Calculated properties

crystal, space group, case, functional, remark, result
Ta4CrMo5C4N6, P3m1, far pair, rev-vdW-DF2, -, density of states within about 0.4 eV of the Fermi level 0.273 states/eV per atom
RuO2, Pa-3, "Si substituting for O, 6.25% Si", HISS, -, density of states within about 0.4 eV of the Fermi level 0.217 states/eV per atom
CaGe2P2, "R-3m, #166", "neutral Ge_{i}, 35-atom supercell", LDA, -, density of states within about 0.4 eV of the Fermi level 0.204 states/eV per atom
In3B3P5As, "P3m1, #156", "Ga_{B} (next to 3 As and 1 P), substitution level 1/9", PBEsol, -, density of states within about 0.4 eV of the Fermi level 0.124 states/eV per atom
MgLa2Sn8, Cmmm, "Sb substituting for Sn (site 2 of 3), 1 in 24", LDA, -, density of states within about 0.4 eV of the Fermi level 0.502 states/eV per atom
Ge2SbSe3, "P21/m, #11", -, HISS+SOC, -, density of states within about 0.4 eV of the Fermi level 0.175 states/eV per atom
CaMg2Zn9, "C2/m, #12", "Hg_{Zn} (site 2 of 3), substitution level 1/27", LDA, -, density of states within about 0.4 eV of the Fermi level 0.281 states/eV per atom
ScMnFeCoC, Pmmm, -, HSE12, -, density of states within about 0.4 eV of the Fermi level 0.202 states/eV per atom; spin polarisation near the Fermi level -29.51 %; largest spin moment on one atom 3.292 μB
TiFeIrIn, F-43m, -, optB88-vdW, -, density of states within about 0.4 eV of the Fermi level 0.451 states/eV per atom
Mg2Y3Sc, "P4/mmm, #123", "neutral Y_{Sc}, 54-atom supercell", r2SCAN+rVV10, -, density of states within about 0.4 eV of the Fermi level 1.238 states/eV per atom
γ2-Mn5Al8, R3m, "Sb substituting for Al (next to 7 Al and 5 Mn), 1 in 16", r2SCAN+rVV10, -, density of states within about 0.4 eV of the Fermi level 0.507 states/eV per atom; spin polarisation near the Fermi level -23.03 %; net spin moment of the cell 28.97 μB; largest spin moment on one atom 3.309 μB
NbFeGe, Pnma, -, TM, -, density of states within about 0.4 eV of the Fermi level 0.736 states/eV per atom
MAX-phase Ti2GaN, -, "Al_{Ga}, substitution level 1/8", PBEsol, -, density of states within about 0.4 eV of the Fermi level 0.427 states/eV per atom
Mg6VFeO8, P4/mmm, -, r²SCAN, "doubtful: the run may have ended in a false, metastable or unconverged electronic or spin state", density of states within about 0.4 eV of the Fermi level 0.231 states/eV per atom; spin polarisation near the Fermi level -17.69 %; largest spin moment on one atom 3.449 μB
SrRh6Ge3Si, P-6m2, "Sb substituting for Si, 1 in 6", PBEsol, -, density of states within about 0.4 eV of the Fermi level 0.410 states/eV per atom
paramelaconite (Cu4O3), -, "P_{O} (site 1 of 2), substitution level 1/12", HSE06, "doubtful: the average over energy may be far from the value at the Fermi level itself, and can even change the other way", density of states within about 0.4 eV of the Fermi level 0.091 states/eV per atom; spin polarisation near the Fermi level -52.84 %